| compound | space group | system | method | remark | hole mass (harmonic mean over directions) [m_e] |
|---|---|---|---|---|---|
| Sc3InN4 | R-3m | +0.8% biaxial strain in the (0001) plane | GGA-PBE | doubtful | 0.405 |